Calculated properties

TiN in Fm-3m, interstitial fluorine atom (F_i), P_F2 = 1 bar, solid solution only, compounds not considered
functional: PBEsol on rescaled r²SCAN geometries
remark: not checked against measurements
log10 of the equilibrium concentration of dissolved F in atoms per host atom at 100 °C: -42.6
log10 of the equilibrium concentration of dissolved F in atoms per host atom at 400 °C: -25.8
log10 of the equilibrium concentration of dissolved F in atoms per host atom at 800 °C: -18.0

Al3Ru2 in I4/mmm, interstitial fluorine atom (F_i), P_F2 = 1 bar, solid solution only, compounds not considered
functional: r²SCAN+rVV10 on rescaled r²SCAN geometries
remark: not checked against measurements; beyond the dilute limit, so only a formal value
log10 of the equilibrium concentration of dissolved F in atoms per host atom at 100 °C: 0.8
log10 of the equilibrium concentration of dissolved F in atoms per host atom at 400 °C: -1.1

TaC in Fm-3m, interstitial fluorine atom (F_i), host C forced off its site and replaced there by F, exposed to 1 bar F2 gas, compound formation suppressed
functional: r²SCAN+rVV10 on rescaled r²SCAN geometries
remark: not checked against measurements
log10 of the equilibrium concentration of dissolved F in atoms per host atom at 100 °C: -38.1
log10 of the equilibrium concentration of dissolved F in atoms per host atom at 400 °C: -22.5
log10 of the equilibrium concentration of dissolved F in atoms per host atom at 800 °C: -15.2

Ag in Fm-3m, F–vacancy complex, equilibrium vacancies, 1 bar F2, compound formation excluded
functional: DFT-r2SCAN
remark: not checked against measurements; it has a very soft mode at the vacancy, so its vibrations are rough; beyond the dilute limit, so only a formal value
log10 of the equilibrium concentration of dissolved F in atoms per host atom at 100 °C: 21.7
log10 of the equilibrium concentration of dissolved F in atoms per host atom at 400 °C: 11.4
log10 of the equilibrium concentration of dissolved F in atoms per host atom at 800 °C: 6.7